First-principles data

With r2SCAN with a full core hole, we obtain for an O atom (neighbours Zn at 2.05 Å (which has 4 O), In at 2.13 Å (5 O), In at 2.14 Å (5 O), In at 2.24 Å (5 O)) in amorphous InGaZnO4 generated with a cooling rate of 270 K/ps (no defects, quench #8, broadening = 1 eV, energy calibrated to expt. ZnO peak) (remark: not checked against measurements; a learned potential made the glass) an absolute height of the 1st of 3 peaks in the oxygen K-edge absorption spectrum of 1.25 Mb, a σ_abs at O K-edge peak 2 of 3 of 0.71 Mb and a σ_abs at the 3rd of 3 O K-edge peaks of 0.50 Mb.